Simulation summary

trigonal VW4CN4 in P3m1, F incorporated on the N sublattice (site 4 of 4), substituted fraction x = 1/16; r2SCAN; density of states within about 0.4 eV of the Fermi level: 0.344 states/eV per atom